Cd4ZnBe3S8 [Pc], Na on Cd's site
functional: r2SCAN+rVV10, against HSE06's band edges
distance of the deepest charge transition level from the closer band edge: 0.45 eV
dopant acceptor ionization energy E_A − E_V: 0.45 eV

Ag31Cu15Hg2O64P16 [P1]
functional: r2SCAN
volume: 12.9 Å^3/atom